| compound | space group | system | functional | remark | calculated gap between the highest occupied and lowest unoccupied levels [eV] |
|---|---|---|---|---|---|
| ordered In0.875Ga0.125As0.875Sb0.125 | Cm | cadmium-for-indium substitution (CdIn) (site 1 of 5), site fraction 1/14 | SCAN+rVV10 | - | 0.000 |
| Sn2As2Te5 | P-3m1 | phosphorus-for-arsenic substitution (PAs), dopant: P, 7.14% | rVV10 | doubtful: the k-mesh, or the interpolation on it, may be too coarse | 0.154 |